Crystal & System & Method & Stretched Ir-C bond length in the TS geometry (bond breaking) [angstrom] & Imaginary frequency of the transition state (magnitude, rigid slab) [cm⁻¹] & net Bader charge on the adsorbate in the activated complex [e] & Change in forward activation energy on including zero-point energy [eV] \\
\hline
formation of Ir(CH$_2$CHCH$_2$)$_2$* and CH$_2$CHCH$_2$* from Ir(CH$_2$CHCH$_2$)$_3$* on iridium (211) precovered with NH at an areal density of 7.7 × 10¹⁴ cm⁻² & A = 1.82 nm² & rev-vdW-DF2 & 2.58 & 143 & -0.40 & -0.03 \\